Calculated properties

PBEsol+SOC predicts that InZr₂B in P6₃/mmc has a density of states within about 0.2 eV of the Fermi energy of 0.703 states/eV per atom.
PET-MAD-S 1.6 (machine-learned potential) gives In₃Cu₂ in C2/m (pressure: 7.5 GPa) a cell volume per atom of 17.5 Å^3/atom.
HSE06@PBE gives Al₃Ga₂InN₆ in P3m1 (-0.8% (11-20) biaxial strain) a calculated minimum direct band gap of 2.265 eV.
CHGNet 0.3.0 (machine-learned potential) gives GeSiN2O in Cm (-2.25% biaxial strain in the (001) plane) a cell volume per atom of 12.6 Å^3/atom.